## PtNiGe (Pm), +1.6% (010) biaxial strain, out-of-plane dimension fixed
GGA-PBE results
calculated E_g: 0.00 eV

## Ga2InN3 (P63mc)
HSE results
calculated E_g: 1.56 eV